tetragonal Ba2VO4 (space group No. 139) by PBEsol -> bulk modulus 116 GPa
RbKNa2Se2 (space group P4mm) by PBEsol+D3(BJ)-ATM -> bulk modulus 25 GPa
tetragonal MnIr2Al3 (space group No. 123) by r2SCAN (remark: doubtful) -> bulk modulus 167 GPa
orthorhombic La3Zn2Ge (space group No. 65) by PBEsol -> bulk modulus 56 GPa
tetragonal Sr3ZnN2O (space group No. 123) by PBEsol -> bulk modulus 79 GPa
cubic ZrRuNiGa (space group No. 216) by MACE-MPA-0 (machine-learned potential) -> bulk modulus 173 GPa
Zr3Au3Cu2 (space group P-62m) by r2SCAN -> bulk modulus 142 GPa
Cs2Rb2K3NaS4 (space group Fmm2) by MACE-MPA-0+D3(BJ) (machine-learned potential) -> bulk modulus 19 GPa